[DFT-r2SCAN] ZrNi4Rh [F-43m]: L* value = 82, color coordinate a* = -4, b* coordinate in CIELAB colour space = 5, chroma (C*_ab) = 7
[r²SCAN+rVV10] BaIn6Bi2 [P4/mmm]: L* value = 89, color coordinate a* = 0.00, b* coordinate in CIELAB colour space = 1, chroma (C*_ab) = 1
[DFT-r2SCAN] Y3Ga12Al [P4/mmm]: L* value = 90, color coordinate a* = 0.00, b* coordinate in CIELAB colour space = 0.00, chroma (C*_ab) = 0.00
[r²SCAN+rVV10] TaMoSe2S2 [P-6m2]: L* value = 67, color coordinate a* = -3, b* coordinate in CIELAB colour space = -5, chroma (C*_ab) = 6
[DFT-r2SCAN] SrAu10In2 [Fmmm]: L* value = 89, color coordinate a* = -3, b* coordinate in CIELAB colour space = 11, chroma (C*_ab) = 11
[DFT-r2SCAN] Y2PtAl [P21/m]: L* value = 79, color coordinate a* = -3, b* coordinate in CIELAB colour space = 16, chroma (C*_ab) = 16
[DFT-r2SCAN] BaRhCuSb2 [P4/nmm]: L* value = 71, color coordinate a* = 6, b* coordinate in CIELAB colour space = -2, chroma (C*_ab) = 6
[DFT-r2SCAN] Cu2RhSe4 [P2/m]: L* value = 72, color coordinate a* = -4, b* coordinate in CIELAB colour space = -3, chroma (C*_ab) = 5
[DFT-r2SCAN] eta-phase Ti4Fe2O: L* value = 77, color coordinate a* = 1, b* coordinate in CIELAB colour space = -1, chroma (C*_ab) = 1
[DFT-r2SCAN] MgAg2Zn6 [Immm]: L* value = 87, color coordinate a* = -1, b* coordinate in CIELAB colour space = -3, chroma (C*_ab) = 3
[DFT-r2SCAN] MgV2Ru3 [P4/mmm]: L* value = 84, color coordinate a* = 0.00, b* coordinate in CIELAB colour space = -1, chroma (C*_ab) = 1
[r²SCAN+rVV10] Rh2SbTe2 [P63/mmc]: L* value = 77, color coordinate a* = 2, b* coordinate in CIELAB colour space = 5, chroma (C*_ab) = 6
[DFT-r2SCAN] Ca3Ag2Ga9 [Immm]: L* value = 84, color coordinate a* = 0.00, b* coordinate in CIELAB colour space = 1, chroma (C*_ab) = 1
[DFT-r2SCAN] ScMo2B2 [P4/mbm]: L* value = 79, color coordinate a* = 0.00, b* coordinate in CIELAB colour space = 3, chroma (C*_ab) = 3
[DFT-r2SCAN] Pt3Bi2Se2 [I213]: L* value = 76, color coordinate a* = -1, b* coordinate in CIELAB colour space = 3, chroma (C*_ab) = 3
[DFT-r2SCAN] BaPdPt2 [R-3m]: L* value = 80, color coordinate a* = 0.00, b* coordinate in CIELAB colour space = 5, chroma (C*_ab) = 5
[DFT-r2SCAN] NaCl3 [Pm-3n]: L* value = 91, color coordinate a* = -2, b* coordinate in CIELAB colour space = 10, chroma (C*_ab) = 10
[DFT-r2SCAN] Sc2Mg2AuCd3 [P-4m2]: L* value = 70, color coordinate a* = 10, b* coordinate in CIELAB colour space = -5, chroma (C*_ab) = 11
[DFT-r2SCAN] BaSr2Al2Sn2 [Immm]: L* value = 72, color coordinate a* = 0.00, b* coordinate in CIELAB colour space = -3, chroma (C*_ab) = 3
[DFT-r2SCAN] LaNi4Al6 [P-6m2]: L* value = 78, color coordinate a* = 2, b* coordinate in CIELAB colour space = 6, chroma (C*_ab) = 7
[DFT-r2SCAN] NaLaGa4 [P-6m2]: L* value = 83, color coordinate a* = 2, b* coordinate in CIELAB colour space = 0.00, chroma (C*_ab) = 2
[DFT-r2SCAN] LaCuGa [C2/m]: L* value = 79, color coordinate a* = -1, b* coordinate in CIELAB colour space = 0.00, chroma (C*_ab) = 1
[DFT-r2SCAN] SrAg3Au [I4mm]: L* value = 87, color coordinate a* = -5, b* coordinate in CIELAB colour space = 8, chroma (C*_ab) = 9
[DFT-r2SCAN] Y2Ni4CuGe3 [P-4m2]: L* value = 79, color coordinate a* = -2, b* coordinate in CIELAB colour space = 15, chroma (C*_ab) = 15
[DFT-r2SCAN] ZrRuGa [P-62m]: L* value = 75, color coordinate a* = -3, b* coordinate in CIELAB colour space = -4, chroma (C*_ab) = 5
[DFT-r2SCAN] ScNiRuAl [Pmmm]: L* value = 77, color coordinate a* = 1, b* coordinate in CIELAB colour space = 11, chroma (C*_ab) = 11
[DFT-r2SCAN] BaMg11Pd [C2/m]: L* value = 90, color coordinate a* = 0.00, b* coordinate in CIELAB colour space = 1, chroma (C*_ab) = 1
[DFT-r2SCAN] Zr5Ti [Amm2]: L* value = 83, color coordinate a* = 0.00, b* coordinate in CIELAB colour space = 1, chroma (C*_ab) = 1
[DFT-r2SCAN] Nb4AuSnC2 [P-6m2]: L* value = 75, color coordinate a* = 5, b* coordinate in CIELAB colour space = -1, chroma (C*_ab) = 5
[DFT-r2SCAN] Ca2Rh3P3 [Pmmn]: L* value = 77, color coordinate a* = 0.00, b* coordinate in CIELAB colour space = 6, chroma (C*_ab) = 6
[DFT-r2SCAN] CaYRhPt [F-43m]: L* value = 79, color coordinate a* = 0.00, b* coordinate in CIELAB colour space = 8, chroma (C*_ab) = 8
[DFT-r2SCAN] NbIr [Pmma]: L* value = 79, color coordinate a* = 0.00, b* coordinate in CIELAB colour space = -1, chroma (C*_ab) = 2